Task: estimate the r2SCAN meta-GGA result for Ru₄Ga₃Al in Pmmm.
Answer: heat of formation -0.43 eV/atom

Task: estimate the r2SCAN meta-GGA result for NbRh₂Pt in P4/mmm.
Answer: heat of formation -0.65 eV/atom

Q: What does r2SCAN meta-GGA give for LaY₅Se₆ in C2/m?
A: The heat of formation is -2.04 eV/atom.

Task: estimate the r2SCAN meta-GGA result for Ba₂Ga₅Ge₃ in Ibam.
Answer: heat of formation -0.43 eV/atom

Q: What does r2SCAN+rVV10 give for YSnBr₅ in P2₁/m?
A: The heat of formation is -1.54 eV/atom.

Q: What does r2SCAN meta-GGA give for Pd₂PtAl in I4/mcm?
A: The heat of formation is -0.68 eV/atom.

Task: estimate the r2SCAN meta-GGA result for In₂Ga₇Sn in Cmmm.
Answer: heat of formation 0.13 eV/atom

Q: What does r2SCAN meta-GGA give for EuPdIn4 in Cmcm?
A: The heat of formation is -0.58 eV/atom.

Q: What does r2SCAN meta-GGA give for Y₂P in Pnma?
A: The heat of formation is -1.16 eV/atom.

Q: What does r2SCAN meta-GGA give for YZr₂Nb in P4/mmm?
A: The heat of formation is 0.14 eV/atom.

Task: estimate the r2SCAN+rVV10 result for Ag₂CdBr₅ in Cmcm.
Answer: heat of formation -0.56 eV/atom

Task: estimate the r2SCAN+rVV10 result for Ba₄PdP in C2/m.
Answer: heat of formation -0.68 eV/atom

Q: What does r2SCAN meta-GGA give for CsNaN4 in I41/amd?
A: The heat of formation is -0.14 eV/atom.

Q: What does r2SCAN meta-GGA give for SrGeF₆ in Fm3̄m?
A: The heat of formation is -3.30 eV/atom.

Task: estimate the r2SCAN meta-GGA result for Zr₂Ni₂Sb in P4/mbm.
Answer: heat of formation -0.60 eV/atom

Task: estimate the r2SCAN meta-GGA result for Au₈GaSi₂ in C2/m.
Answer: heat of formation -0.01 eV/atom

Q: What does r2SCAN meta-GGA give for La₂YIn₃ in P4/mmm?
A: The heat of formation is -0.64 eV/atom.

Q: What does r2SCAN meta-GGA give for Pb₅Zr₃Ti₂O₁₅ in Cmm2?
A: The heat of formation is -2.63 eV/atom.

Task: estimate the r2SCAN meta-GGA result for Ba₂Pd in Pnma.
Answer: heat of formation -0.37 eV/atom

Task: estimate the r2SCAN meta-GGA result for PdPt2Cu3 in P4/mmm.
Answer: heat of formation -0.14 eV/atom

Task: estimate the r2SCAN+U result for Rb₂PuO₂F₄ in C2/m.
Answer: heat of formation -3.06 eV/atom

Q: What does r2SCAN meta-GGA give for MgNb4S8 in P63/mmc?
A: The heat of formation is -1.38 eV/atom.

Task: estimate the r2SCAN meta-GGA result for MnPt₁₂Sb₃ in P4/mmm.
Answer: heat of formation -0.24 eV/atom

Task: estimate the r2SCAN+U+rVV10 result for Ni(H2PO4)2·2H2O in P21/c.
Answer: heat of formation -1.59 eV/atom

Task: estimate the r2SCAN meta-GGA result for SrCa₂ in P3̄m1.
Answer: heat of formation 0.03 eV/atom

Task: estimate the r2SCAN+rVV10 result for CsInBr₄ in Pnma.
Answer: heat of formation -1.38 eV/atom

Q: What does r2SCAN+rVV10 give for C₂H₃ClCu₂N₄S in C2/c?
A: The heat of formation is -0.02 eV/atom.

Q: What does r2SCAN meta-GGA give for Ta₃Ru₄Cu in Pmmm?
A: The heat of formation is -0.35 eV/atom.

Q: What does r2SCAN meta-GGA give for TaNbPdPt in P4mm?
A: The heat of formation is -0.50 eV/atom.

Task: estimate the r2SCAN+rVV10 result for La₅GeBi₂ in Pnma.
Answer: heat of formation -0.99 eV/atom

Q: What does r2SCAN meta-GGA give for Ca₂Pd₅Ga₅ in Pmmm?
A: The heat of formation is -0.71 eV/atom.

Task: estimate the r2SCAN+U+rVV10 result for UVCl₆ in C2/m.
Answer: heat of formation -1.89 eV/atom